Simulation summary

Ca2F2S (P-3m1) by PBEsol → mean atomic volume 17 Å^3/atom
LaNiO3 (Imma) by HISS → largest on-site spin moment 1.281 Bohr magnetons